Crystal & Case & Theory & Remark & net Sc deposition per ALD cycle at 100 °C [atoms/nm²] & net Sc deposition per ALD cycle at 300 °C [atoms/nm²] & net Sc deposition per ALD cycle at 400 °C [atoms/nm²] \\
\hline
thermal ALD of ScSi on Sc/Si-terminated ScSi(010) (axes c < a < b) from Sc(Me-amd)3, then SiH2Cl2 & doses: 10 Pa for 2 s then 100 Pa for 10 s, with 5 s purges, Me-amd: N,N'-dimethylacetamidinate & a mean-field microkinetic model on optB88-vdW//rev-vdW-DF2 (worse than guessing on published processes) & this model missed its lab check; the model has no silicide that is richer in Si; the model has no sink for the precursor's carbon, so any that stays limits growth; no growth of ScSi, with solid SiC favoured; that may be false, as this functional puts deposition too far uphill & 0.00 & 0.00 & 0.00 \\